| Crystal | System | Functional | Remark | Result |
|---|---|---|---|---|
| amorphous InGaZnO4 (a-InGaZnO4) | In atom (with a share of the trapped electrons; neighbours O at 2.17, 2.18, 2.22 and 2.25 Å; nearest metal In at 2.94 Å; 3.19 Å from the defect) at interstitial H (charge -1; as a hydroxyl; nearest metals Zn at 2.2 Å, Ga at 2.2 Å, Ga at 2.6 Å, Zn at 2.8 Å and In at 3.1 Å) | LAK on r2SCAN geometries | such values missed their lab check, which had only other elements; a learned potential made the glass; metals trap two of the electrons, and in HSE06 such forms are almost never as stable as charge +1; includes a lasting rearrangement of the glass | quadrupole coupling constant C_Q of ¹¹⁵In 244 MHz; electric field gradient asymmetry parameter 0.47 |
| amorphous mixed oxide of indium, gallium and zinc in the atomic proportions 4:1:1 | In atom (bonded to 6 O at 2.11 to 2.34 Å), quenched sample no. 3, free of defects | LAK on r2SCAN geometries | such values missed their lab check, which had only other elements; a learned potential made the glass | quadrupole coupling constant C_Q of ¹¹⁵In -205 MHz |
| amorphous mixed oxide of indium, gallium and zinc in the atomic proportions 3:1:2 | In atom (bonded to 6 O at 2.06 to 2.32 Å), quenched sample no. 7, free of defects | LAK on r2SCAN geometries | such values missed their lab check, which had only other elements; a learned potential made the glass; the sign means little, as η is near 1 | quadrupole coupling constant C_Q of ¹¹⁵In 214 MHz |
| In-Zn-O in the amorphous phase (In:Zn at. ratio 1:3) | In atom (bonded to 5 O at 2.05 to 2.40 Å), quenched sample no. 2, free of defects | LAK on r2SCAN geometries | such values missed their lab check, which had only other elements; a learned potential made the glass | quadrupole coupling constant C_Q of ¹¹⁵In -165 MHz |
| amorphous In-Ga-Zn oxide (In:Ga:Zn = 1:1:2) | In atom (neighbours O at 2.04, 2.09, 2.14, 2.22 and 2.27 Å; nearest metal Ga at 2.99 Å; 2.83 Å from the defect) at interstitial H (charge +1; as a hydroxyl; nearest metals In at 2.5 Å, In at 2.6 Å, Zn at 2.7 Å, In at 2.8 Å and Zn at 2.8 Å) | r²SCAN | such values missed their lab check, which had only other elements; a learned potential made the glass | quadrupole coupling constant C_Q of ¹¹⁵In 228 MHz; electric field gradient asymmetry parameter 0.40 |
| amorphous In-Ga-Zn oxide (In:Ga:Zn = 2:1:2) | In atom (bonded to 6 O; 3.77 Å from the defect) at an O vacancy holding two H (charge +2; as one H on metal and a hydroxyl; the missing O was bonded to 2 In, 1 Ga and 1 Zn; nearest metals Zn at 1.9 Å, In at 2.2 Å, Ga at 2.4 Å, In at 2.6 Å and Zn at 3.2 Å) | HSE06 on r2SCAN geometries | such values missed their lab check, which had only other elements; a learned potential made the glass; the sign means little, as η is near 1 | quadrupole coupling constant C_Q of ¹¹⁵In -297 MHz |
| amorphous In-Ga-Zn oxide (In:Ga:Zn = 10:1:1) | In atom (bonded to 6 O; to 5 O without the defect; 2.72 Å from the defect) at interstitial H (charge +1; as a hydroxyl; nearest metals Zn at 2.2 Å, In at 2.5 Å, In at 2.6 Å, In at 2.7 Å and In at 2.9 Å) | LAK on r2SCAN geometries | such values missed their lab check, which had only other elements; a learned potential made the glass | quadrupole coupling constant C_Q of ¹¹⁵In -157 MHz |
| In-Ga-O in the amorphous phase (In:Ga at. ratio 3:1) | In atom (bonded to 6 O at 2.03 to 2.36 Å), quenched sample no. 3, free of defects | r²SCAN | such values missed their lab check, which had only other elements; a learned potential made the glass | quadrupole coupling constant C_Q of ¹¹⁵In -367 MHz; electric field gradient asymmetry parameter 0.05 |
| amorphous In-Ga-Zn oxide (In:Ga:Zn = 5:1:6) | In atom (bonded to 4 O; to 6 O without the defect; 2.60 Å from the defect) at an O vacancy (charge 0; the missing O was bonded to 4 In; nearest metals In at 1.5 Å, In at 2.1 Å, In at 2.2 Å, In at 2.6 Å and Zn at 3.7 Å) | HSE06 on r2SCAN geometries | such values missed their lab check, which had only other elements; a learned potential made the glass | quadrupole coupling constant C_Q of ¹¹⁵In 413 MHz |
| amorphous In2O3 (a-In2O3) | In atom (bonded to 5 O; 3.99 Å from the defect) at interstitial H (charge +1; as a hydroxyl; nearest metals In at 2.5 Å, In at 2.5 Å, In at 2.7 Å, In at 2.8 Å and In at 2.9 Å) | HSE06 on r2SCAN geometries | such values missed their lab check, which had only other elements; a learned potential made the glass | quadrupole coupling constant C_Q of ¹¹⁵In -115 MHz |
| In-Zn-O in the amorphous phase (In:Zn at. ratio 5:1) | In atom (bonded to 6 O at 2.07 to 2.37 Å), quenched sample no. 2, free of defects | HSE06 on r2SCAN geometries | such values missed their lab check, which had only other elements; a learned potential made the glass | quadrupole coupling constant C_Q of ¹¹⁵In -173 MHz |
| amorphous mixed oxide of indium, gallium and zinc in the atomic proportions 3:1:1 | In atom (bonded to 5 O; 3.17 Å from the defect) at an O vacancy (charge +2; the missing O was bonded to 3 In; nearest metals In at 2.1 Å, In at 2.2 Å, In at 2.3 Å, In at 3.2 Å and In at 3.3 Å) | r²SCAN | such values missed their lab check, which had only other elements; a learned potential made the glass | quadrupole coupling constant C_Q of ¹¹⁵In 196 MHz; electric field gradient asymmetry parameter 0.75 |
| In-Zn-O in the amorphous phase (In:Zn at. ratio 2:1) | In atom (bonded to 6 O; 3.43 Å from the defect) at an O vacancy holding one H (charge +1; as H on metal; the missing O was bonded to 3 In and 1 Zn; nearest metals Zn at 1.8 Å, In at 2.1 Å, In at 2.3 Å, In at 2.6 Å and In at 3.4 Å) | r²SCAN | such values missed their lab check, which had only other elements; a learned potential made the glass | quadrupole coupling constant C_Q of ¹¹⁵In -100 MHz; electric field gradient asymmetry parameter 0.85 |
| In-Zn-O in the amorphous phase (In:Zn at. ratio 1:1) | In atom (bonded to 6 O at 2.11 to 2.31 Å), quenched sample no. 3, free of defects | HSE06 on r2SCAN geometries | such values missed their lab check, which had only other elements; a learned potential made the glass; the sign means little, as η is near 1 | quadrupole coupling constant C_Q of ¹¹⁵In 176 MHz |
| amorphous In-Ga-Zn oxide (In:Ga:Zn = 2:1:1) | In atom (bonded to 5 O at 2.07 to 2.31 Å), defect-free, quenched sample 1 | LAK on r2SCAN geometries | such values missed their lab check, which had only other elements; a learned potential made the glass | quadrupole coupling constant C_Q of ¹¹⁵In -246 MHz |
| amorphous mixed oxide of indium, gallium and zinc in the atomic proportions 3:2:1 | In atom (bonded to 5 O; 3.06 Å from the defect) at interstitial H (charge -1; as a hydroxyl; nearest metals Ga at 2.4 Å, In at 2.8 Å, In at 2.9 Å, In at 3.1 Å and Ga at 3.1 Å) | r²SCAN | such values missed their lab check, which had only other elements; a learned potential made the glass; metals trap two of the electrons, and in HSE06 such forms are almost never as stable as charge +1; includes a lasting rearrangement of the glass | quadrupole coupling constant C_Q of ¹¹⁵In -187 MHz; electric field gradient asymmetry parameter 0.54 |